Simulation summary

Crystal  Case  Functional  Remark  Result
gaseous CoMe(CO)2  name: dicarbonyl(methyl)cobalt  ωB97M-V//ωB97X-D3(BJ)  spin-contaminated  C 2p share of the orbital emptied by vertical ionization 54 %; Co 3d share of the orbital emptied by vertical ionization 19 %; Co 4s share of the orbital emptied by vertical ionization 10 %; C 2s share of the orbital emptied by vertical ionization 8 %; O 2p share of the orbital emptied by vertical ionization 4 %; share of the orbital emptied by vertical ionization that lies outside the free atoms' occupied shells 4 %
pristine Cu(111)  reaction [C6H5N]H* + Hf(NO3)4 → [C6H5N]Hf(NO3)3* + HNO3 at a full inhibitor layer of aniline (bound by aniline → C6H6N* + ½ H2; 5.4 per nm²), lateral cell area 1.48 nm², under 10 Pa of gas  transition-state theory on r2SCAN+rVV10  not checked against measurements; a lower path may exist; from a constrained structure, not a true saddle; with estimated vibrations  log10 of the prefactor of the reaction from the adsorbed state in s⁻¹ (250 °C) 13.0; log10 of the rate constant of the reaction from the adsorbed state in s⁻¹ (250 °C) -60.7